Calculated properties

magnesium indium nitride Mg6In2N [Fm-3m, No. 225], (111) slab, 15.3-Å-thick slab
functional: GGA-PBEsol
work function: 3.93 eV

titanium aluminum antimonide Ti4AlSb [C2/m, No. 12], (110) slab, 3.4-Å-thick slab
functional: HSE
work function: 3.03 eV

CaAg2In intermetallic [Fm-3m, No. 225], (110) slab, 7.3-Å-thick slab
functional: r²SCAN+D3(BJ)-ATM
work function: 3.52 eV

hafnium nitride Hf2N [Pnnm, No. 58], (010) slab, 8.2-Å-thick slab
functional: GGA-PBEsol
work function: 3.58 eV

Hf4Fe intermetallic [I4/m, No. 87], (100) slab, 11.5-Å-thick slab
functional: r²SCAN+rVV10
work function: 3.74 eV

Mg4Pt5Cu [P4/mmm], (101) surface, 11.6 Å film
functional: N12
work function: 3.63 eV

PdNiAuIn2 intermetallic [P3m1, No. 156], (11-20) slab, 8.8-Å-thick slab
functional: r²SCAN
work function: 4.49 eV

scandium rhodium selenide Sc7Rh2Se2 [Imm2, No. 44], (010) slab, 14.0-Å-thick slab
functional: vdW-DF3-opt2
work function: 4.02 eV

Sc5ZrRh6 intermetallic [Cmmm, No. 65], (010) slab, 13.5-Å-thick slab
functional: r²SCAN
work function: 3.94 eV

V2MoPd intermetallic [P4/mmm, No. 123], (110) slab, 4.3-Å-thick slab
functional: GGA-PBEsol
work function: 4.53 eV

aluminum silicide Al5Si [P-62m, No. 189], (10-10) slab, 12.7-Å-thick slab
functional: HSE12s
work function: 4.24 eV

Ba3Sr intermetallic [P-6m2, No. 187], (11-20) slab, 8.6-Å-thick slab
functional: r²SCAN
work function: 2.35 eV

Y5InAl4 intermetallic [P4/mmm, No. 123], (110) slab, 7.6-Å-thick slab
functional: LDA
work function: 3.91 eV

CaIr2Zn4 intermetallic [I4/mmm, No. 139], (101) slab, 12.3-Å-thick slab
functional: HSEsol
work function: 4.84 eV

HfB [Cmcm], (100) surface, 10.5 Å film
functional: BEEF-vdW
work function: 3.97 eV

cerium silicide Ce2Si7 [Cmmm, No. 65], (110) slab, 17.1-Å-thick slab
functional: HSE
work function: 4.30 eV

CrMnAl intermetallic [I4mm, No. 107], (100) slab, 7.1-Å-thick slab
functional: MS1
remark: doubtful
work function: 3.79 eV

MoAl intermetallic [Fd-3m, No. 227], (110) slab, 4.4-Å-thick slab
functional: HSE
work function: 4.56 eV

palladium sulfide Pd3S2 [R32, No. 155], (0001) slab, 10.3-Å-thick slab
functional: optB88-vdW
work function: 5.54 eV

palladium nickel phosphide PdNi2P [Cmcm, No. 63], (001) slab, 13.0-Å-thick slab
functional: GGA-PBEsol
work function: 4.23 eV

MgRh2In intermetallic [Fm-3m, No. 225], (110) slab, 6.6-Å-thick slab
functional: GGA-PBEsol
work function: 4.55 eV

Sc3Pt2Ag3 intermetallic [P-62m, No. 189], (10-10) slab, 6.3-Å-thick slab
functional: GGA-PBEsol
work function: 3.68 eV

Y4PdCu2Zn intermetallic [R-3m, No. 166], (11-20) slab, 12.2-Å-thick slab
functional: r²SCAN
work function: 3.31 eV

HfCrFeAl intermetallic [F-43m, No. 216], (110) slab, 6.5-Å-thick slab
functional: GGA-PBEsol
work function: 4.43 eV